Calculated properties

ωB97M-V//ωB97X-D3(BJ) gives the gas-phase protolysis B(CH3)3 + CH3OH → B(CH3)2(OCH3) + CH4 (remark: this method missed its lab check on activation energies) an activation enthalpy at 298 K relative to the separated reactants on the singlet surface of 77.3 kJ/mol.
PBEsol on HSE06 geometries predicts that a complex of aluminum at the zirconium position and tantalum at the zirconium position (AlZr–TaZr) in baddeleyite (ZrO2) (charge -1, spin 1/2, about C1 symmetry, nucleus: Zr with 7 O at 2.04 to 2.28 Å, 3.4 Å from the atom with the most spin) (remark: hardly checked against measurements for such a metal; the isotropic part lacks core polarization) has an axial hyperfine parameter b of ⁹¹Zr (defined by A∥ = a + 2b) of 0.67 MHz.
optB88-vdW//rev-vdW-DF2 predicts that OH adsorbed on Mo(321) with an I precoverage of 5.4 nm⁻² (1.11 nm² surface supercell) (remark: the same calculation in rev-vdW-DF2 missed its lab check on clean surfaces) has an E_form using H2O gas and H2 gas as references of -1.15 eV and a change in adsorption energy relative to the clean surface (positive = weaker binding) of 0.71 eV.
r²SCAN gives Cl_i diffusion in V (Im-3m) (Cl in 8-fold V coordination at the rate-determining saddle point for three-dimensional diffusion) (remark: run without spin, though r2SCAN would give the crystal moments) a Bader charge on Cl of -1.20 e and a V_Bader(Cl) of 14.8 Å3.
HSE06 on r2SCAN geometries gives a Zn atom (bonded to 6 O; 3.56 Å from the defect) at an O vacancy (charge +2; the missing O was bonded to 2 In and 2 Zn; nearest metals Zn at 2.2 Å, In at 2.5 Å, Zn at 2.6 Å, In at 2.7 Å and Zn at 3.6 Å) in amorphous In-Ga-Zn-O (In:Ga:Zn = 3:1:1) (remark: such values missed their lab check; a learned potential made the glass) a ⁶⁷Zn quadrupolar coupling constant C_Q of 15.0 MHz.
PBEsol ΔSCF on r2SCAN+rVV10 geometries predicts that a Si atom (bonded to 3 O and C, and to O of the surface) of intact adsorbed Si(nPr)(OMe)3 on OH-terminated anatase TiO2(001) (4.7 terminal OH nm⁻²) (0.78 nm⁻² coverage) (remark: not checked against measurements; the real surface's full reconstruction is left out) has a core-level Si 2p3/2 binding-energy shift (relative to Si bonded to 3 O and C in gaseous Si(nPr)(OMe)3) of 0.16 eV.
HSE gives model 2 of the a-HfO2/a-SiO2 interface with a nearby O vacancy and added N (0.3 Å from interface 1 on the amorphous HfO2 side) (remark: one site in one model) a total spin moment in charge state +2 of 1 μB, a distance from the N atom to its nearest bonded neighbor, O, in the +2 charge state of 1.322 angstrom, a net atomic charge on the N atom from IAO population analysis, charge state +2 of -0.34 e and a largest atomic Hirshfeld spin population, on N, charge state +2 of 0.55 μB.
PBEsol ΔSCF on HSE06 geometries predicts that an N atom (bonded to 4 Si at 1.82 to 1.99 Å; 4.8 Å from the defect's centre; 3.6 Å into the amorphous Si3N4 from the interface at the metal face (0001) of Al0.25Ga0.75N) at an N vacancy (charge +3; 1.2 Å into the amorphous Si3N4 from the interface at the metal face (0001) of Al0.25Ga0.75N) in a stack of Si3N4 on the polar faces of Al0.25Ga0.75N (remark: atoms' shifts narrowly missed their lab check; one small model of the interface) has a N 1s binding energy shift with respect to the same atom without the defect of 2.08 eV, a N 1s ΔBE, initial-state part (with defect minus without, same atom) of 2.48 eV and a ΔEB^final(N 1s), screening term only, vs. the same atom without the defect of -0.40 eV.
r²SCAN gives bismuth at the silicon position (BiSi) in Si2N2O (Cmc2_1) (total magnetic moment 0 μB for q = +1 and 1 μB for q = 0) (remark: such barriers missed their lab check, and real ones can be far lower) a ΔEb for hole capture, q = 0 (classical, from potential energy curves along the configuration coordinate) of 0.01 eV and a Marcus barrier for hole capture in charge state 0 of 0.01 eV.
r2SCAN on r2SCAN+rVV10 geometries gives a surface O atom (bonded to 2 Sn, and to Zn of the adsorbate; 0.7 Å below the adsorbate-free surface's top heavy atom) beside the adsorbed product of the step O-H* + ZnEt2 → O-ZnEt* + C2H6 on hydroxylated SnO2(110) surface of rutile carrying 4.7 terminal plus 4.7 bridging OH per nm² (0.78 nm⁻² coverage) (remark: the product may have lower forms) an initial-state Bader charge of O (no core hole) of -1.27 e and a q_Bader(O) with the core hole (hole charge included) of -0.79 e.
r²SCAN gives a Ga atom (neighbours O at 1.86, 1.88 and 1.92 Å; H at 1.57 Å; nearest metal Zn at 2.85 Å; 1.57 Å from the defect) at an O vacancy holding two H (charge 0; as two H on metals; the missing O was bonded to 2 Ga and 2 Zn; nearest metals Zn at 1.9 Å, Ga at 2.0 Å, Ga at 2.1 Å, Zn at 2.4 Å and Zn at 3.4 Å) in amorphous In-Ga-Zn-O (In:Ga:Zn = 1:3:2) (remark: not checked against measurements; a learned potential made the glass; with the core hole its sign may differ) an initial-state chemical shift of the Ga 1s binding energy from its mean in the defect-free film of 0.39 eV and a change in the atom's initial-state Ga 1s binding energy on introducing the defect of 0.16 eV.
r²SCAN gives MgZnO2 (Pmc21) with Si on 3.12% of the Zn sites (6.6×10²⁰ cm⁻³) (ordered alloy, periodic array of neutral dopants, at the undoped r2SCAN lattice, no spin-orbit coupling) (remark: the same calculation in HSE06 missed its lab check) an absorption-edge blueshift of the pristine host in the rigid-band approximation (RBA) at equivalent electron doping of 1.109 eV, an optical mass for the same number of electrons added to the frozen bands of the undoped host of 0.506 mₑ and an unscreened intraband plasma energy ħω_p of the dopant-free host with the Fermi level rigidly shifted to the same electron density of 1.90 eV.
r²SCAN gives a complex of a substitutional indium atom and a substitutional indium atom (InGe–InGe) in Ge (total magnetic moment 0 μB for q = 0 and 1 μB for q = -1) (remark: the pair isn't bound at some charges; from an extrapolated curve; such barriers missed their lab check, and real ones can be far lower) a ΔEb for hole capture, q = -1 (classical, from potential energy curves along the configuration coordinate) of 0.34 eV.
HISS predicts that Hf on Ga's site near the interface of amorphous Al2O3 on amorphous InGa3Zn2O8 (0.2 Å into the amorphous InGa3Zn2O8 from interface 1, at a site bonded to 4 O, Fermi level at the VBM of amorphous InGa3Zn2O8, against hcp Hf and α-Ga) (remark: one site in one model; a hybrid's energy for a metal is a doubtful reference; not checked against measurements) has a defect formation energy in charge state +1 of -7.81 eV.
rev-vdW-DF2 predicts that AlI3 adsorbed on the CH3O-precovered Al-terminated Al3Ta(110) surface (8.6 CH3O/nm²) (1.4 nm² surface supercell) (remark: an adsorbed state may be short-lived; the layer has a lower arrangement that the search missed) has a Bader net charge Q_ads of -0.10 e, an adsorption-induced work function change of 0.82 eV and a highest unscaled harmonic adsorbate frequency ω_max of 378 cm-1.
HSE predicts that lithium at the indium position (LiIn) in ordered In0.25Al0.75P (P-43m) (ordered alloy, elemental reference states for all atomic chemical potentials) (remark: not checked against measurements) has an E_form (EF at midgap) of 1.27 eV, a favored charge state for the Fermi level at the gap center of -2 e, a formation energy at the VBM for charge state 0 of 2.35 eV, a formation energy at the VBM for charge state -1 of 2.79 eV and a formation energy at the VBM for charge state -2 of 3.67 eV.
HSE06-D3(BJ)//r2SCAN+rVV10 gives the reaction ZnEt2 → ZnEt* + Et* (dissociative adsorption) on clean InAs(110) (surface cell area 1.57 nm²) (remark: r2SCAN+rVV10 missed its lab check on barriers) a barrier height referenced to the adsorbed state of 0.31 eV, an ETS − E(separated reactants) of -0.82 eV, a backward reaction barrier of 0.61 eV and an overall kinetic barrier (largest cumulative energy climb between any state and a later one) of 0.31 eV.
RPBE//rev-vdW-DF2 predicts that the reaction Hf(CH3)2Cp2(g) + 1/3 Si3H8(g) → HfSi(s) + 2 CpH(g) + 1/2 C2H4(g) + 1/3 H2(g) + CH4(g) (remark: this method missed its lab check, putting depositions too far uphill) has a ΔE_rxn (electronic) of -0.10 eV, a Gibbs reaction energy at 200 °C, all gases at 1 bar each of -1.61 eV, a Gibbs reaction energy at 300 °C, all gases at 1 bar each of -1.93 eV and a Gibbs reaction energy at 400 °C, all gases at 1 bar each of -2.24 eV.
RPBE gives a W adatom on Nb(100) (remark: the same calculation in r2SCAN+rVV10 missed its lab check on barriers) an adatom migration barrier for hopping in the most favorable direction of 1.390 eV and an adatom–substrate atom exchange barrier of 1.867 eV.
r²SCAN gives an In atom (neighbours O at 2.16, 2.18, 2.19, 2.25, 2.29 and 2.46 Å; H at 2.11 Å; nearest metal In at 3.15 Å; 2.11 Å from the defect) at interstitial H (charge -1; as H on metal; nearest metals In at 2.1 Å, In at 2.2 Å, In at 2.4 Å, In at 2.5 Å and In at 3.2 Å) in glassy In2O3 (remark: not checked against measurements; a learned potential made the glass; usually not the lowest form at this charge; includes a lasting rearrangement of the glass; without the cell's charged background, about 0.2 eV higher per unit of positive charge; with the core hole its sign may differ) an initial-state chemical shift of the In 1s binding energy from its mean in the defect-free film of 0.29 eV and a change in the atom's initial-state In 1s binding energy on introducing the defect of 0.24 eV.
GGA-PBEsol gives Pca2₁ Hf0.5Zr0.5O2 with 12.5% Ce on the cation sites ((111) film, -2% biaxial strain, Hf14Zr14Ce4O64 SQS cell, homogeneous polarization switching with polar and spacer layers interchanged) (remark: not checked against measurements) a ferroelectric switching energy barrier of 21.4 meV per formula unit, an energy of the switched state referenced to the as-built state, dopants staying on the same sites of 4.7 meV per formula unit and a spontaneous polarization Ps (half the switched charge along c) of 47.7 μC/cm2.
HSE predicts that a complex of scandium at the hafnium position and a vacancy on the oxygen sublattice (ScHf–VO) in ordered Hf0.5Zr0.5O2 (Pc) (polar orthorhombic phase, Hf and Zr in alternate (001) planes, charge 0, spin 1/2, on the O site with 2 Hf and 1 Zr at a mean 2.11 Å, about C1 symmetry, nucleus: O with 1 Hf at 2.03 Å, 1 Zr at 2.13 Å and 1 Sc at 2.14 Å, 3.15 Å from the atom with the most spin) has an isotropic part of the ¹⁷O hyperfine tensor of -12.2 MHz, an axial component of the ¹⁷O hyperfine tensor, (A∥ − A_iso)/2 of -2.81 MHz, a ¹⁷O quadrupole coupling constant of 0.88 MHz, an asymmetry parameter η of 0.86, a site spin magnetisation (Voronoi-cell integration) of 0.041 electrons and a spin-up minus spin-down s occupation in the atom's PAW sphere of 0.001 electrons.
r2SCAN-D4 on a saddle from the learned potential OrbMol-v2 gives the gas-phase oxidative addition Rh(C2H4)Cp + Cl2 → Rh(C2H4)CpCl2 (remark: not checked against measurements; DFT didn't confirm this saddle) a relative electronic energy ΔE of the singlet TS (separated reactants as zero) of -185.6 kJ/mol.
r2SCAN+rVV10 predicts that P (Cmce) (black-phosphorus-type structure, axes a < c < b, in tension along [001], other stresses relaxed) has an energy relative to the unstrained structure at 15% tensile strain of 62.0 meV/atom, an energy relative to the unstrained structure at 17.5% tensile strain of 81.7 meV/atom, an energy relative to the unstrained structure at 20% tensile strain of 103.1 meV/atom, an energy relative to the unstrained structure at 22.5% tensile strain of 126.0 meV/atom, an energy relative to the unstrained structure at 25% tensile strain of 149.8 meV/atom and an energy relative to the unstrained structure at 27.5% tensile strain of 173.8 meV/atom.
r²SCAN gives NiSi2 (Fm-3m) an E_f of -0.35 eV/atom. When it is measured, the formation enthalpy is -0.3014 eV/atom (298 K).
LC-ωPBE-D3(BJ)/SMD//B3LYP-D4 gives the aqueous cleavage of the Ge-Ge bond of GeH2-Ge on an edge of a ten-atom cage cut from germanium and capped with H, as on a (100) face (a cluster model of germanium) by HF2⁻ (3 additional explicit water molecules, 1 M etchant, direct pathway without adduct formation) (remark: this method missed its lab check; rough, as its top isn't a saddle; ωB97M-V's barriers for Ge and SiGe are far above those from measured etch rates) a largest free energy barrier at 25 °C measured from the reactants or any preceding minimum of 172.9 kJ/mol and a per-bond log10 TST rate (rate in s⁻¹) for 1 M etchant at T = 25 °C of -17.5.
RPBE//rev-vdW-DF2 gives SiH2I2 on Si-terminated CoSi2(111) with 1.3 iPr-amd nm⁻² preadsorbed (1.49 nm² cell, iPr-amd: N,N'-diisopropylacetamidinate) (remark: the same calculation in rev-vdW-DF2 missed its lab check on clean surfaces; the clean surface's cell may differ in width) a change in adsorption energy relative to the clean surface (positive = weaker binding) of 0.15 eV.
r²SCAN gives near-interface C_O plus H in an a-Al2O3/a-InGaZnO4 stack (1.2 Å from interface 1 on the amorphous InGaZnO4 side) (remark: one site in one model; one charge is only metastable; the glass itself may hold the carrier; its depth differs with its charge; the same calculation in HSE06 missed its lab check) a thermodynamic transition level ε(0/-1) relative to the valence band maximum of amorphous InGaZnO4 of 1.87 eV.
r²SCAN predicts that an O atom (bonded to 3 Ga; 3.60 Å from the defect) at an O vacancy (charge +2; the missing O was bonded to 1 In and 2 Ga; nearest metals In at 2.3 Å, Ga at 2.5 Å, Ga at 2.9 Å, Ga at 3.1 Å and Ga at 3.3 Å) in amorphous In-Ga oxide (In:Ga = 1:5) (remark: such values missed their lab check; a learned potential made the glass; includes a lasting rearrangement of the glass) has a NQCC C_Q for ¹⁷O of 6.05 MHz and an electric field gradient asymmetry parameter of 0.43.
r²SCAN gives an O atom (bonded to 4 Ga; 3.16 Å from the defect) at an O vacancy (charge 0; the missing O was bonded to 1 In and 2 Ga; nearest metals In at 1.6 Å, Ga at 1.7 Å, Ga at 2.4 Å, Ga at 3.2 Å and Ga at 3.7 Å) in non-crystalline In-Ga oxide of metal composition In:Ga = 1:2 (remark: such values missed their lab check; a learned potential made the glass; the sign means little, as η is near 1) a NQCC C_Q for ¹⁷O of -2.61 MHz and an electric field gradient asymmetry parameter of 0.92.
HISS gives gallium vacancy in the vicinity of the interface between a pseudomorphic Al0.5Ga0.5N layer and GaN(0001) (4.1 Å into Al0.5Ga0.5N from interface 1, Ga-face (0001) GaN against Al0.5Ga0.5N, site bonded to 4 N) (remark: one site in one model; a metastable level in HSE06; the defect moves or rebonds away from this site; the same calculation in HSE06 missed its lab check) a (+3/+2) charge transition level above the VBM of GaN of 1.37 eV.
ωB97M-V/SMD//B3LYP-D4 predicts that the second intermediate in the aqueous cleavage of the Si-O bond of SiF3-OSn(OH)3 (a cluster model of a silicate of Sn) by HF2⁻ (3 further explicit waters, etchant at 1 mol/L, associative path; at this point: adduct) has a Wiberg bond order (WBO) of the silicon–oxygen bond to the leaving group of 0.63, a net atomic charge of the silicon centre from intrinsic atomic orbitals of 2.06 e and a net atomic charge of the leaving O from IAO population analysis of -0.86 e.